r2SCAN+D3(BJ) predicts that HfPt3Se6Te2 (space group P3m1) has a calculated band gap of 0.00 eV.
optB88-vdW gives Ba3Ge4 (space group Cmmm) (-1.5% biaxial strain in the (001) plane) (remark: doubtful: the gap is so narrow that the bands may be crossed or inverted) a calculated band gap of 0.05 eV.
optB86b-vdW+U predicts that MnGa2BiO8 (space group No. 65) (in the MnGa2SbO8 lattice) has a calculated band gap of 0.00 eV.
HSE06@PBE gives cubic dicalcium germanide a calculated band gap of 1.11 eV.